DFT results

Q: What does r2SCAN give for orthorhombic In4RhCa [Pmma]?
A: The energy of formation is -0.52 eV/atom.

Task: estimate the r2SCAN result for orthorhombic GaSe2 [Fdd2].
Answer: energy of formation -0.41 eV/atom

Q: What does r²SCAN+rVV10 give for tetragonal Sr4Sb2O [I4mm]?
A: The energy of formation is -1.84 eV/atom.

Q: What does r2SCAN give for orthorhombic Fe4O5 [Cmcm]?
A: The energy of formation is -1.50 eV/atom.

Task: estimate the r²SCAN+rVV10 result for orthorhombic UPbO4 [Pbcm].
Answer: energy of formation -2.70 eV/atom

Q: What does r2SCAN give for gamma-Nb4N3?
A: The energy of formation is -1.14 eV/atom.

Task: estimate the r2SCAN result for Ho5Pt2Te2 [Cmcm].
Answer: energy of formation -1.32 eV/atom

In the lab, Zr2Sm2O7 (Fd-3m) shows a formation enthalpy of -4130 kJ/mol (298 K).
Task: estimate the r2SCAN result for pyrochlore Zr2Sm2O7.
Answer: energy of formation -3.78 eV/atom

Task: estimate the r²SCAN+rVV10 result for monoclinic AcSBr [P2_1/c].
Answer: energy of formation -2.48 eV/atom

Q: What does r2SCAN give for orthorhombic Ga3Ru2Nd3 [Cmcm]?
A: The energy of formation is -0.58 eV/atom.

Task: estimate the r2SCAN result for orthorhombic Pd10Sr2H [Cmm2].
Answer: energy of formation -0.37 eV/atom

Q: What does r2SCAN give for cubic InLu3O [Pm-3m]?
A: The energy of formation is -1.45 eV/atom.